Calculations on orthorhombic Hf$_2$Nb$_9$Tc (Pmm2) (spin-orbit: if heavy) with Eliashberg theory (on r²SCAN's linear response, with PBEsol's spin-orbit correction) yield a coherence length ξ of the defect-free superconductor of 13 nm, a relative width of the superconducting gap distribution on the Fermi surface in r2SCAN, with any spin-orbit coupling correction of 31 % and a λ⟨ω²⟩ (r2SCAN, with any SOC correction) of 329 meV².

With Eliashberg theory (on r²SCAN's linear response, with PBEsol's spin-orbit correction), we obtain for monoclinic ReZr$_8$ (C2/m) a coherence length ξ of the defect-free superconductor of 56 nm, a λ⟨ω²⟩ (r2SCAN, with any SOC correction) of 161 meV² and a logarithmic moment ω$_{log}$ of the Eliashberg spectral function at the r2SCAN level, after any spin-orbit correction of 13.1 meV.

Calculations on rhombohedral ordered Ta$_{1.5}$Nb$_{1.5}$Sn (R32) (spin-orbit: if heavy) with Eliashberg theory (on r²SCAN's linear response, with PBEsol's spin-orbit correction) yield a coherence length ξ of the defect-free superconductor of 3 nm, a relative width of the superconducting gap distribution on the Fermi surface in r2SCAN, with any spin-orbit coupling correction of 24 % and a λ⟨ω²⟩ (r2SCAN, with any SOC correction) of 447 meV².